Calculated properties

titanium (#191) by PET-OMat-S (machine-learned potential) → energy relative to the hcp structure -4.65 meV/atom